According to r²SCAN, Sc3Pt4Sn4 (Immm) has a volume-specific absorption cross-section σ_abs/V of a small sphere in H₂O (400–700 nm) of 13 μm²/μm³ and a volume-specific absorption cross-section σ_abs/V of a small sphere in H₂O (700–1350 nm) of 3.9 μm²/μm³.
At the r²SCAN level, ScZrSe2 (Imm2) shows a volume-specific absorption cross-section σ_abs/V of a small sphere in H₂O (400–700 nm) of 15 μm²/μm³ and a volume-specific absorption cross-section σ_abs/V of a small sphere in H₂O (700–1350 nm) of 5.6 μm²/μm³.
At the r²SCAN level, Sr2Au3As (Fmmm) shows a volume-specific absorption cross-section σ_abs/V of a small sphere in H₂O (400–700 nm) of 22 μm²/μm³ and a volume-specific absorption cross-section σ_abs/V of a small sphere in H₂O (700–1350 nm) of 4.1 μm²/μm³.
At the r2SCAN+rVV10 level, cubic TbPo (Fm-3m) shows a volume-specific absorption cross-section σ_abs/V of a small sphere in H₂O (400–700 nm) of 21 μm²/μm³ and a volume-specific absorption cross-section σ_abs/V of a small sphere in H₂O (700–1350 nm) of 17 μm²/μm³.
According to r²SCAN, orthorhombic LaNiSi2 (Cmcm) has a volume-specific absorption cross-section σ_abs/V of a small sphere in H₂O (400–700 nm) of 16 μm²/μm³ and a volume-specific absorption cross-section σ_abs/V of a small sphere in H₂O (700–1350 nm) of 6.8 μm²/μm³.
According to r²SCAN, monoclinic Sr2Mg2Zn3 (C2/m) has a volume-specific absorption cross-section σ_abs/V of a small sphere in H₂O (400–700 nm) of 21 μm²/μm³ and a volume-specific absorption cross-section σ_abs/V of a small sphere in H₂O (700–1350 nm) of 3.8 μm²/μm³.
According to r²SCAN, Cs2PtHg (P-3m1) has a volume-specific absorption cross-section σ_abs/V of a small sphere in H₂O (400–700 nm) of 21 μm²/μm³ and a volume-specific absorption cross-section σ_abs/V of a small sphere in H₂O (700–1350 nm) of 9.4 μm²/μm³.
According to r²SCAN, tetragonal LaZnGaAl2 (I-4m2) has a volume-specific absorption cross-section σ_abs/V of a small sphere in H₂O (400–700 nm) of 11 μm²/μm³ and a volume-specific absorption cross-section σ_abs/V of a small sphere in H₂O (700–1350 nm) of 4.2 μm²/μm³.
At the r²SCAN level, tetragonal CaLaMg2Au4 (P4/mmm) shows a volume-specific absorption cross-section σ_abs/V of a small sphere in H₂O (400–700 nm) of 37 μm²/μm³ and a volume-specific absorption cross-section σ_abs/V of a small sphere in H₂O (700–1350 nm) of 3.1 μm²/μm³.
According to r²SCAN, orthorhombic CoGa2 (Fddd) has a volume-specific absorption cross-section σ_abs/V of a small sphere in H₂O (400–700 nm) of 11 μm²/μm³ and a volume-specific absorption cross-section σ_abs/V of a small sphere in H₂O (700–1350 nm) of 8.0 μm²/μm³.
At the r²SCAN level, Zn3InGa3 (P63/mmc) shows a volume-specific absorption cross-section σ_abs/V of a small sphere in H₂O (400–700 nm) of 4.1 μm²/μm³ and a volume-specific absorption cross-section σ_abs/V of a small sphere in H₂O (700–1350 nm) of 1.3 μm²/μm³.
According to r²SCAN, tetragonal LaScB12 (P4/mmm) has a volume-specific absorption cross-section σ_abs/V of a small sphere in H₂O (400–700 nm) of 11 μm²/μm³ and a volume-specific absorption cross-section σ_abs/V of a small sphere in H₂O (700–1350 nm) of 21 μm²/μm³.
At the r²SCAN level, tetragonal Sr2Pt3AuAs4 (P-4m2) shows a volume-specific absorption cross-section σ_abs/V of a small sphere in H₂O (400–700 nm) of 24 μm²/μm³ and a volume-specific absorption cross-section σ_abs/V of a small sphere in H₂O (700–1350 nm) of 5.9 μm²/μm³.
At the r²SCAN level, orthorhombic ZrAgGaAl (Pmmm) shows a volume-specific absorption cross-section σ_abs/V of a small sphere in H₂O (400–700 nm) of 14 μm²/μm³ and a volume-specific absorption cross-section σ_abs/V of a small sphere in H₂O (700–1350 nm) of 6.9 μm²/μm³.
According to r²SCAN, orthorhombic Cu5Al (Amm2) has a volume-specific absorption cross-section σ_abs/V of a small sphere in H₂O (400–700 nm) of 21 μm²/μm³ and a volume-specific absorption cross-section σ_abs/V of a small sphere in H₂O (700–1350 nm) of 2.2 μm²/μm³.
According to r²SCAN, rhombohedral SrAu4Zn2Al (R-3m) has a volume-specific absorption cross-section σ_abs/V of a small sphere in H₂O (400–700 nm) of 15 μm²/μm³ and a volume-specific absorption cross-section σ_abs/V of a small sphere in H₂O (700–1350 nm) of 2.9 μm²/μm³.
At the r²SCAN level, Sc2RuAu (P4/mmm) shows a volume-specific absorption cross-section σ_abs/V of a small sphere in H₂O (400–700 nm) of 19 μm²/μm³ and a volume-specific absorption cross-section σ_abs/V of a small sphere in H₂O (700–1350 nm) of 5.3 μm²/μm³.
According to r²SCAN, monoclinic Ba2GaSn3 (Cm) has a volume-specific absorption cross-section σ_abs/V of a small sphere in H₂O (400–700 nm) of 11 μm²/μm³ and a volume-specific absorption cross-section σ_abs/V of a small sphere in H₂O (700–1350 nm) of 4.8 μm²/μm³.
According to r2SCAN+rVV10, BaSb2 (P21/m) has a volume-specific absorption cross-section σ_abs/V of a small sphere in H₂O (400–700 nm) of 11 μm²/μm³ and a volume-specific absorption cross-section σ_abs/V of a small sphere in H₂O (700–1350 nm) of 3.3 μm²/μm³.
At the r²SCAN level, tetragonal TaVIr2 (P4/mmm) shows a volume-specific absorption cross-section σ_abs/V of a small sphere in H₂O (400–700 nm) of 8.1 μm²/μm³ and a volume-specific absorption cross-section σ_abs/V of a small sphere in H₂O (700–1350 nm) of 5.1 μm²/μm³.
According to r2SCAN+rVV10, tetragonal LaFeP (P4/nmm) has a volume-specific absorption cross-section σ_abs/V of a small sphere in H₂O (400–700 nm) of 19 μm²/μm³ and a volume-specific absorption cross-section σ_abs/V of a small sphere in H₂O (700–1350 nm) of 4.0 μm²/μm³.
According to r²SCAN, hcp Ho (P63/mmc) has a volume-specific absorption cross-section σ_abs/V of a small sphere in H₂O (400–700 nm) of 16 μm²/μm³ and a volume-specific absorption cross-section σ_abs/V of a small sphere in H₂O (700–1350 nm) of 5.6 μm²/μm³.
At the r²SCAN level, trigonal Li2Pd3Al (P-3m1) shows a volume-specific absorption cross-section σ_abs/V of a small sphere in H₂O (400–700 nm) of 22 μm²/μm³ and a volume-specific absorption cross-section σ_abs/V of a small sphere in H₂O (700–1350 nm) of 4.0 μm²/μm³.
At the r²SCAN level, tetragonal ScIr2Al (P4/mmm) shows a volume-specific absorption cross-section σ_abs/V of a small sphere in H₂O (400–700 nm) of 16 μm²/μm³ and a volume-specific absorption cross-section σ_abs/V of a small sphere in H₂O (700–1350 nm) of 4.9 μm²/μm³.
According to r²SCAN, monoclinic HfGa4Al (P2_1/m) has a volume-specific absorption cross-section σ_abs/V of a small sphere in H₂O (400–700 nm) of 7.8 μm²/μm³ and a volume-specific absorption cross-section σ_abs/V of a small sphere in H₂O (700–1350 nm) of 2.9 μm²/μm³.
At the r²SCAN level, orthorhombic PtGe2 (Pnnm) shows a volume-specific absorption cross-section σ_abs/V of a small sphere in H₂O (400–700 nm) of 8.0 μm²/μm³ and a volume-specific absorption cross-section σ_abs/V of a small sphere in H₂O (700–1350 nm) of 6.8 μm²/μm³.
At the r²SCAN level, rhombohedral NaEuS2 (R-3m) shows a volume-specific absorption cross-section σ_abs/V of a small sphere in H₂O (400–700 nm) of 6.3 μm²/μm³ and a volume-specific absorption cross-section σ_abs/V of a small sphere in H₂O (700–1350 nm) of 7.6 μm²/μm³.
At the r2SCAN+rVV10 level, orthorhombic Au2BiSb (Pmmn) shows a volume-specific absorption cross-section σ_abs/V of a small sphere in H₂O (400–700 nm) of 16 μm²/μm³ and a volume-specific absorption cross-section σ_abs/V of a small sphere in H₂O (700–1350 nm) of 3.2 μm²/μm³.
At the r²SCAN level, In8Ga2Bi (C2/m) shows a volume-specific absorption cross-section σ_abs/V of a small sphere in H₂O (400–700 nm) of 5.2 μm²/μm³ and a volume-specific absorption cross-section σ_abs/V of a small sphere in H₂O (700–1350 nm) of 1.2 μm²/μm³.
According to r2SCAN+rVV10, monoclinic Hg3Tl4S2 (C2/m) has a volume-specific absorption cross-section σ_abs/V of a small sphere in H₂O (400–700 nm) of 9.1 μm²/μm³ and a volume-specific absorption cross-section σ_abs/V of a small sphere in H₂O (700–1350 nm) of 2.3 μm²/μm³.
According to r²SCAN, PtAu2Zn3 (P4/mmm) has a volume-specific absorption cross-section σ_abs/V of a small sphere in H₂O (400–700 nm) of 24 μm²/μm³ and a volume-specific absorption cross-section σ_abs/V of a small sphere in H₂O (700–1350 nm) of 1.7 μm²/μm³.
At the r²SCAN level, orthorhombic Zr4GaN2 (Cmcm) shows a volume-specific absorption cross-section σ_abs/V of a small sphere in H₂O (400–700 nm) of 16 μm²/μm³ and a volume-specific absorption cross-section σ_abs/V of a small sphere in H₂O (700–1350 nm) of 5.8 μm²/μm³.